Calculated properties

rev-vdW-DF2 predicts that an ordered monolayer of the alkyne C20H38 (R-C≡CH → RCC* + ½ H2, R = octadecyl) on Ru(0001) (clean surface) (packing density 4.54 molecules/nm², 2 per supercell) (remark: this kind of calculation missed its lab check) has a film thickness from the topmost atom of the uncoated substrate to the topmost atom of the monolayer, ignoring hydrogen of 20.0 Å.
RPBE on r2SCAN+rVV10 geometries predicts that one Cu atom on a free-standing pristine HfSe2 monolayer with the octahedral 1T structure (remark: not checked against measurements; may not be converged) has a cross-layer diffusion barrier starting at the landing site of 1.90 eV.
ωB97M-V//ωB97X-D3(BJ) gives the gas-phase dissociation GeMeF3⁻ → GeF3 + CH3⁻ (remark: not checked against measurements) a ΔE of dissociation at 0 K of 4.04 eV.
HSE06 at r2SCAN's lattice gives a B substitutional on Ga complexed with a Ga monovacancy in wurtzite GaN (charge -3, C1 symmetry, local vibrational mode: the 3rd highest of 6 found about its light atoms, in a phonon gap) (remark: its lab check passed, but had no case like this; the defect has a further local mode, which wasn't calculated; further local modes may be missing) a harmonic frequency of 506 cm^-1.